Simulation summary

Compound, Method, Remark, Result
amorphous As33Ge6Se61, DFT (r2SCAN), a learned potential made the glass, static dielectric constant 10.4
amorphous Ta68Ti22Sc10 oxide, r2SCAN+rVV10, a learned potential made the glass, density 6.882 g/cm³; Young's modulus 110 GPa; mean coordination of the cations 5.82; mean bond length 1.981 Å; formation energy -3.14 eV/atom
"glassy Y–Ta–Ti–O (13.1 at.% Y, 12.1 at.% Ta, 8.4 at.% Ti and 66.5 at.% O)", DFT (r2SCAN), a learned potential made the glass, static dielectric constant 21.8
amorphous Si oxynitride with 40% N, DFT (r2SCAN), a learned potential made the glass, static dielectric constant 5.93
amorphous Hf60Sr33Ti7 oxide, DFT (r2SCAN), a learned potential made the glass, static dielectric constant 16.1
"glassy Y–Ti–O (30.8 at.% Y, 7.7 at.% Ti and 61.5 at.% O)", r2SCAN+rVV10, a learned potential made the glass, density 5.056 g/cm³; Young's modulus 119 GPa; mean coordination of the cations 6.30; mean bond length 2.238 Å; formation energy -3.76 eV/atom
glassy SiS (atomic ratio Si:S = 33:67), r2SCAN with HSE06's shift, "a learned potential made the glass; this method failed a lab check: Tauc gap, between like materials", calculated Tauc gap 3.62 eV
"glassy Zn–Ge–Si–Sn–O (21.5 at.% Zn, 10.1 at.% Ge, 5.3 at.% Si, 3.6 at.% Sn and 59.5 at.% O)", DFT (r2SCAN), a learned potential made the glass, static dielectric constant 11.4
glassy GeSiSe (atomic ratio Ge:Si:Se = 38:25:37), r2SCAN with HSE06's shift, "a learned potential made the glass; this method failed a lab check: Tauc gap, between like materials", calculated Tauc gap 1.01 eV
amorphous Al55La29Nb16 oxide, r2SCAN+rVV10, a learned potential made the glass, density 4.578 g/cm³; Young's modulus 101 GPa; mean coordination of the cations 5.43; mean bond length 2.110 Å; formation energy -3.34 eV/atom
"glassy Ta–La–Al–O (23.5 at.% Ta, 3.7 at.% La, 3.4 at.% Al and 69.4 at.% O)", r2SCAN+rVV10, a learned potential made the glass, density 7.105 g/cm³; Young's modulus 89.2 GPa; mean coordination of the cations 5.70; mean bond length 2.029 Å; formation energy -3.13 eV/atom
glassy GeSbSe (atomic ratio Ge:Sb:Se = 25:38:37), DFT (r2SCAN), a learned potential made the glass, static dielectric constant 29.6